DFT results

Q: What does DFT (LDA) give for Ta2Mo3(110) surface (P4/mmm) (t_film = 4.5 Å) (remark: doubtful)?
A: The mean density of states in a window of roughly ±0.2 eV centred on EF is 1.437 states/eV per atom.